Simulation summary

At the DFT-r2SCAN level, Pt3CrO8 (space group P63mc) (at 300 K) shows a lattice heat conductivity of 38 W m-1 K-1, an isotopically pure κ$_{ph}$ of 38 W m-1 K-1, a lattice thermal conductivity κ$_{L}$ for 100 nm grains of 14 W m-1 K-1, a lattice heat diffusivity of 15 mm²/s, a volumetric specific heat at constant volume of 2.57 MJ/(m³ K) and an anharmonic phonon linewidth as a percentage of phonon frequency (weighted by heat capacity) of 0.46.
According to DFT-r2SCAN, hexagonal Cu1 S7 Si1 Tb3 (space group P6₃) (at 600 K) has a κ$_{ph}$ ∥ a of 1.1 W m-1 K-1, a κ$_{ph}$ ∥ b of 1.1 W m-1 K-1 and a κ$_{ph}$ ∥ c of 1.4 W m-1 K-1.
At the r2SCAN+U level, monoclinic MnNa$_{2}$O$_{4}$Si (space group Pc) (at 300 kelvin) shows a κ$_{ph}$ ∥ a of 4.9 W m-1 K-1, a κ$_{ph}$ ∥ b of 3.9 W m-1 K-1 and a κ$_{ph}$ ∥ c of 5.2 W m-1 K-1.
According to r2SCAN+rVV10, orthorhombic Ba$_{3}$PtS$_{2}$ (space group Immm) (at 300 kelvin) has a κ$_{ph}$ ∥ a of 3.5 W m-1 K-1, a κ$_{ph}$ ∥ b of 4.4 W m-1 K-1 and a κ$_{ph}$ ∥ c of 3.2 W m-1 K-1.
At the DFT-r2SCAN level, orthorhombic H$_{6}$PtSr$_{2}$ (space group Cmce) (at 300 kelvin) shows a κ$_{ph}$ ∥ a of 2.5 W m-1 K-1, a κ$_{ph}$ ∥ b of 2.3 W m-1 K-1 and a κ$_{ph}$ ∥ c of 2.5 W m-1 K-1.
At the DFT-r2SCAN level, MgGaON (space group Pca21) (at 300 K) shows a κ$_{ph}$ ∥ a of 55 W m-1 K-1, a κ$_{ph}$ ∥ b of 41 W m-1 K-1 and a κ$_{ph}$ ∥ c of 65 W m-1 K-1.
According to DFT-r2SCAN, monoclinic FMoO$_{4}$Sm (space group P2$_{1}$/c) (at 300 kelvin) has a lattice heat conductivity of 2.1 W m-1 K-1, an isotopically pure κ$_{ph}$ of 2.1 W m-1 K-1, a lattice thermal conductivity κ$_{L}$ for 100 nm grains of 1.6 W m-1 K-1, a lattice heat diffusivity of 0.95 mm²/s, a volumetric specific heat at constant volume of 2.17 MJ/(m³ K) and an anharmonic phonon linewidth as a percentage of phonon frequency (weighted by heat capacity) of 3.4.
At the DFT-r2SCAN level, tetragonal BaNNbO$_{2}$ (space group P4mm) (at 300 kelvin) shows a lattice heat conductivity of 10 W m-1 K-1, an isotopically pure κ$_{ph}$ of 10 W m-1 K-1, a lattice thermal conductivity κ$_{L}$ for 100 nm grains of 6.8 W m-1 K-1, a lattice heat diffusivity of 4.5 mm²/s, a volumetric specific heat at constant volume of 2.26 MJ/(m³ K) and an anharmonic phonon linewidth as a percentage of phonon frequency (weighted by heat capacity) of 1.8.